Simulation summary

We ran r2SCAN+rVV10 on Ca2PbBr6 (C2/m) and found that its computed energy band gap is 3.8 eV.
When Ba2Zn2SiGe (P-6m2) is calculated with HSE06, the computed energy band gap is 0.0 eV.
When TiV2MoO6 (R3) ((11-20)-plane biaxial strain: +2.4%) is calculated with MS-B86bl (remark: doubtful: the gap is so narrow that the bands may be crossed or inverted), the computed energy band gap is 0.1 eV.
We ran HSE06 on BaScAgTe2Se (Cmcm) and found that its computed energy band gap is 1.3 eV.